Computed values

GGA-PBEsol predicts that the band of the Si-O stretch of O bonded to Hf and Si (mixed with the Hf-O stretch of O bonded to Hf and Si; one mode per cell) at the reacting site after the step O-HfBr3* + H2S → O-HfBr2(SH)* + HBr (earlier: HfBr4 binds at O-H and loses Br as HBr) on (101)-oriented alpha-cristobalite SiO2 with 4.9 Q3 Si-OH surface sites per nm² (1.6 nm² cell) (remark: the product may have lower forms) has a mean length of the bonds involved in the stretch of 1.627 Å.